DFT results

Task: estimate the ωB97M-V/SMD//B3LYP-D4 result for the first intermediate in the aqueous cleavage of the Si-Ge bond of Si(GeH3)(OH)2-GeH3 (a cluster model of SiGe) by HO2⁻ (keeping its O-O bond) (3 further explicit waters, etchant at 1 mol/L, associative path; at this point: adduct).
Answer: Si–Ge(leaving group) Wiberg bond index 0.71, partial charge on the central Si from IAO population analysis 1.30 e and leaving Ge atom charge (IAO) 0.00 e

Task: estimate the ωB97M-V/SMD//B3LYP-D4 result for the second intermediate in the aqueous cleavage of the Si-Ge bond of SiH2(GeH3)-GeH3 (a cluster model of SiGe) by H2F3⁻ (3 further explicit waters, etchant at 1 mol/L, associative path; at this point: with the bond broken and a new group on the center).
Answer: Si–Ge(leaving group) Wiberg bond index 0.08, partial charge on the central Si from IAO population analysis 0.86 e, leaving Ge atom charge (IAO) -0.31 e and Wiberg bond index of the newly formed Si–F bond 0.52

Task: estimate the ωB97M-V/SMD//B3LYP-D4 result for the first TS of the aqueous Si(GeH<sub>3</sub>)(OH)<sub>2</sub>-GeH<sub>3</sub> + NH<sub>3</sub> reaction (Si-Ge bond breaking, cluster model of SiGe) (3 further explicit waters, etchant at 1 mol/L, associative path; at this point: Si-N forms).
Answer: Si–Ge(leaving group) Wiberg bond index 0.90, partial charge on the central Si from IAO population analysis 1.13 e, leaving Ge atom charge (IAO) 0.15 e and Wiberg bond index of the forming Si–N bond 0.22

Q: What does ωB97M-V/SMD//B3LYP-D4 give for the second transition state in the aqueous oxidation of the Si-Ge bond of SiH-Ge at a corner of a ten-atom cage cut from silicon and capped with H, as on a (111) face, with Si elsewhere (a cluster model of SiGe) by HO2⁻ (3 further explicit waters, etchant at 1 mol/L, multistep oxidation; at this point: Ge-O forms, Si-Ge breaks and O-O breaks)?
A: The Si–Ge(leaving group) Wiberg bond index is 0.35, the partial charge on the central Si from IAO population analysis is 0.56 e and the leaving Ge atom charge (IAO) is -0.15 e.